Computed values

Calculations on an O atom (neighbours Ga at 1.84 Å (which has 5 O), Ga at 1.93 Å (6 O), Ga at 2.12 Å (5 O), Ga at 2.15 Å (5 O)) in amorphous Ga2O3 (defect-free, quenched sample 1, 1 eV broadening, energy scale calibrated to ZnO's measured peak) with r2SCAN with half a core hole (remark: such values missed their lab check; a learned potential made the glass) yield a leading-edge position of the O K-edge XAS at σ_abs = 0.25 Mb of 533.07 eV, an absorption-weighted mean photon energy ⟨E⟩ at the O K edge from 528 to 548 eV of 539.46 eV, a 1st peak energy in O K-XANES (of 3 peaks) of 536.2 eV, an energy position of oxygen K-edge XANES peak 2 of 3 of 538.8 eV and an O K-edge XAS peak energy E_peak (3rd of 3) of 540.4 eV.